According to r2SCAN+rVV10, Pt2LaKO6 (P312) has a crystal density of 6.36 g cm⁻³ and a cohesive energy (E_coh) of 4.99 eV/atom.